First-principles data

formula  system  theory  remark  Ni-N distance (bond that the reaction breaks) [Å]  Ni-N Mayer bond order (bond that the reaction breaks)  Si-Si distance (bond that the reaction breaks) [Å]  Si-Si Mayer bond order (bond that the reaction breaks)  Ni-Si distance (bond that the reaction forms) [Å]  Ni-Si Mayer bond order (bond that the reaction forms)
product complex of the gas-phase silylation Ni(dmap)2 + Si2H6 → Ni(SiH3)(dmap) + SiH3OCH(CH2N(CH3)2)(CH3)  singlet; dmap: 1-dimethylamino-2-propoxide  ωB97X-V  spin-contaminated  2.07  0.46  5.20  0.00  2.29  0.97